DFT results

tetragonal Mn2FeZnC (space group P4/mmm) was studied in GGA-PBEsol (remark: doubtful), where its D(E) averaged from about 0.2 eV below to about 0.2 eV above EF equals 0.908 states/eV per atom, its E_MCA (positive: easy axis, negative: easy plane) equals 0.087 meV per atom, its MAE density (easy axis if positive) equals 1.284 MJ/m³ and its local orbital moment on the most magnetic species equals 0.042 μB. Within PET-OMAD-S (machine-learned potential), hexagonal Sc4AuHgC2 (space group P-6m2) (remark: without LO-TO splitting) is found to have a highest optical phonon frequency at Γ of 463 cm-1. cubic KCaTa2O6 (space group Fm-3m) was studied in r²SCAN, where its calculated E_gap equals 0.0 eV. La2Ni4AlSi3 (space group P-4m2) was studied in MACE-MPA-0 (machine-learned potential) (remark: without LO-TO splitting), where its highest optical phonon frequency at Γ equals 289 cm-1. cubic Mg4La4CdAg3In4 (space group P-43m) was studied in r2SCAN+SOC, where its calculated E_gap equals 0.0 eV. tetragonal Fe3Ni (space group P4/mmm) was studied in GGA-PBEsol, where its ΔEf equals 0.0 eV per atom. Within optB88-vdW, monoclinic HfTiS2Se2 (space group Cm) (remark: doubtful: it includes the strain energy of another functional's geometry) is found to have a ΔEf of -1.5 eV per atom. monoclinic K2Cu3Br5 (space group C2/m) was studied in WC, where its calculated E_gap equals 1.6 eV. monoclinic Bi4Sb3Se (space group Pm) (lattice fixed to that of Bi4As3Se) was studied in GGA-PBEsol, where its mean nearest-neighbour distance equals 2.986 angstrom and its average nearest-neighbor distance at the 6-coordinate Sb site equals 3.014 angstrom. orthorhombic In3B3N4P2 (space group Amm2) was studied in rev-vdW-DF2, where its ΔEf equals 0.0 eV per atom. Within r²SCAN, orthorhombic Hf2Zr2Pt3Au (space group Amm2) is found to have a mass per unit volume of 14.38 g/cc and a mean nearest-neighbour distance of 2.746 angstrom. Sc5Sb (space group Cmmm) (at 0.5 GPa) was studied in PET-MAD-S 1.6 (machine-learned potential), where its atomic volume equals 23 A^3/atom.